We ran PBEsol on r²SCAN geometries on In solute in vanadium nitride (P-6m2, no. 187) (rich limits set by the pure elements or spontaneous vacancies, ignoring other compounds) (remark: the same calculation in r2SCAN missed its lab check; a structure wasn't relaxed in its final electronic state; this route is in doubt) and found that its equilibrium activation energy of diffusion by V vacancies, from its most stable site (V-rich) is 6.84 eV, its equilibrium activation energy of diffusion by N vacancies, from its most stable site (V-rich) is 7.44 eV, its equilibrium activation energy of diffusion by V vacancies, from its most stable site (N-rich) is 4.09 eV and its equilibrium activation energy of diffusion by N vacancies, from its most stable site (N-rich) is 15.71 eV.
We ran RPBE on r²SCAN geometries on Pd solute in divanadium nitride (P-31m, no. 162) (rich limits set by the pure elements or spontaneous vacancies, ignoring other compounds) (remark: the same calculation in r2SCAN missed its lab check) and found that its equilibrium activation energy of diffusion by V vacancies, from its most stable site (V-rich) is 4.70 eV and its equilibrium activation energy of diffusion by V vacancies, from its most stable site (N-rich) is 3.43 eV.